Calculated properties

compound	system	method	remark	result
hydroxylated monoclinic HfO2(-111), with 2.3 terminal OH and 2.3 bridging OH per nm²	HfCl4 adsorbed on a full inhibitor layer of aniline (bound by aniline + OH* → C6H6N* + H2O; 4.6 per nm²), less one molecule per cell,, 1.31 nm² cell	rev-vdW-DF2//r2SCAN+rVV10	not checked against measurements	adsorption energy of the intact molecule, negative when bound -0.54 eV
clean TiN(100) surface	reaction Ru(tmm)(CO)3 → Ru(tmm)(CO)2* + CO* (Ru(tmm)(CO)3 = tricarbonyl(trimethylenemethane)ruthenium) at a full inhibitor layer of diethyl sulfide (bound by Et2S → C2H5S* + C2H5*; 2.2 per nm²), less one molecule per cell,, A = 1.78 nm², P = 10 Pa	transition-state theory on optB88-vdW//r2SCAN+rVV10	not checked against measurements; from a constrained structure, not a true saddle; the product can fall back, so it assumes a further step that takes 1 s; with estimated vibrations	log₁₀ of the net reaction rate per surface site (s⁻¹) at 150 °C, side reactions ignored -2.5; log₁₀ of the net reaction rate per surface site (s⁻¹) at 250 °C, side reactions ignored -4.6; log₁₀ of the net reaction rate per surface site (s⁻¹) at 350 °C, side reactions ignored -6.0
bare W(110)	H2O adsorbed on a full inhibitor layer of (dimethylamino)dimethyl(octyl)silane (bound by SiMe2(nOct)(NMe2) → SiC11H26N* + CH3*; 1.3 per nm²), 1.48 nm² cell	r2SCAN+rVV10	this method missed its lab check on layers' densities and losses	adsorption energy of the intact molecule, negative when bound -0.31 eV
amorphous SiO2 with 4.1 OH per nm²	reaction [C6H5O3P]H* + MoO2Cl2 → [C6H5O3P]MoO2Cl* + HCl at a full inhibitor layer of phenylphosphonic acid (bound by PhPO3H2 + OH* → PC6H6O3* + H2O; 3.4 per nm²), less one molecule per cell,, 1.45 nm² cell	r2SCAN+rVV10	not checked against measurements; one patch of a glass that a learned potential made; the slab has a lower form	E_TS relative to the separated reactants -0.39 eV; barrier height measured from the adsorbed state 0.99 eV
bare (0001) face of ruthenium	bis(cyclopentadienyl)nickel adsorbed on a full inhibitor layer of (dimethylamino)trimethylsilane (bound by SiMe3(NMe2) → SiC5H14N* + ½ H2; 1.9 per nm²), less one molecule per cell,, 1.57 nm² surface unit cell	transition-state theory on optB88-vdW//r2SCAN+rVV10	not checked against measurements; with estimated vibrations	Arrhenius E_des for intact molecular desorption at 250 °C 3.44 eV; log10 of the first-order rate constant for molecular desorption in s⁻¹ at 150 °C -21.4; log10 of the first-order rate constant for molecular desorption in s⁻¹ at 250 °C -13.6; log10 of the first-order rate constant for molecular desorption in s⁻¹ at 350 °C -8.3
bare (111) face of copper	reaction TiBr4 → TiBr3* + Br* at a full inhibitor layer of butanethiol (bound by BuSH → C4H9S* + ½ H2; 6.1 per nm²), 1.48 nm² surface unit cell	optB88-vdW//r2SCAN+rVV10	not checked against measurements; an inhibitor lifts off the surface, over an unknown barrier; includes a rearrangement of the surface; the inhibitors move aside, over an unknown barrier; the top may be a constrained point on the way into the layer	E_TS relative to the separated reactants 1.72 eV; ΔE‡ shift of the TS level by the inhibitor (inhibited − uninhibited, best site on each) 2.93 eV
a-Al2O3 at 7.2 OH nm⁻² with surface-bound O-Mo(PhEt)(PhEt·H)* from the bis(ethylbenzene)molybdenum + O-H* step that moves H onto a PhEt ring	reaction Mo(PhEt)(PhEt·H)* + H2 → Mo(PhEt·H)(H2)* + PhEt, A = 2.22 nm², P = 10 Pa	transition-state theory on r2SCAN+rVV10	not checked against measurements; a lower path may exist; one patch of a glass that a learned potential made; the slab has a lower form; with estimated vibrations	log10(A / s⁻¹) for the reaction from the adsorbed state at 250 °C 11.4; decadic logarithm of the rate coefficient in s⁻¹ for reaction out of the adsorbed state at 250 °C -0.4